| Formula | Space group | Functional | Remark | E_mix (ref. SbPS and BiPS, both P1) [meV atom⁻¹] |
|---|---|---|---|---|
| Bi1 P2 S2 Sb1 | P1 | r2SCAN+rVV10 | doubtful: the cell and its end members may not have kept one structure | -0.222 |